P63/mmc Zn(0001) on Fm-3m Na2Se(111) | r²SCAN+rVV10 | shortest distance across the interface 2.73 Å | interfacial dipole 1.62 eV
Fd-3m LaRu2(111) on I4/mcm TiSb2(112) | r²SCAN+rVV10 | ideal work of separation 2.90 J m-2 | shortest distance across the interface 2.34 Å | contact potential difference V<sub>CPD</sub> -1.84 eV
1L-antimonene supported on iridium oxide (110) | r²SCAN+rVV10 (remark: the sheet didn't stay whole) | work per unit area to rigidly separate the interface 2.45 J m-2 | interlayer distance 1.49 Å | WF of the contact 5.98 eV | vacuum level shift on adding the 2D layer -1.75 eV
aluminum phosphide (110)/gold(III) oxide (110) heterointerface, coincidence cell 2 | r²SCAN+rVV10 with HSE06 band edges | barrier height for holes going from AlP to Au<sub>2</sub>O<sub>3</sub> 0.0944 eV | barrier height for electrons going from Au<sub>2</sub>O<sub>3</sub> to AlP -0.141 eV
NbIr<sub>3</sub>(110)/trigonal silicon nitride (10-10) interface | r²SCAN+rVV10 (remark: this method failed a lab check: work of separation) | ideal work of separation 3.42 J m-2
RbSmSe<sub>2</sub>(0001)/rhombohedral alumina(0001) interface, coincidence cell 2 | r²SCAN+rVV10 | ideal work of separation 0.449 J m-2 | shortest distance across the interface 2.62 Å | interfacial dipole -2.35 eV
barium telluride (100)/platinum diphosphide (100) heterointerface | r²SCAN+rVV10 with HSE06 band edges | barrier height for holes going from BaTe to PtP<sub>2</sub> -0.507 eV | barrier height for electrons going from PtP<sub>2</sub> to BaTe -0.220 eV
SmSI(0001)/InGaAs<sub>2</sub>(100) [zincblende (110)] interface | r²SCAN+rVV10 | ideal work of separation 0.209 J m-2 | shortest distance across the interface 3.59 Å | interfacial dipole -0.342 eV